Computed values

According to DFT-PBEsol, a 4-atom Pd cluster on α-cristobalite SiO2(101) with 2.4 OSiMe3 and 2.4 OH per nm² (unreacted with the surface) (remark: the same calculation in r2SCAN+rVV10 missed its lab check; may include a change of the surface itself; an atom lies within the surface; the flat form isn't level) has an energy of the heaped or upright form less the flat-lying form of -0.30 eV.